Calculated properties

Q: What does DFT-PBEsol give for RuWNiCuAl4 (space group Fmm2) (remark: doubtful: the cell and its end members may not have kept one structure)?
A: The energy of mixing from Ru2NiCuAl4 and W2NiCuAl4 in the Pmmm structure is 22.40 meV/atom.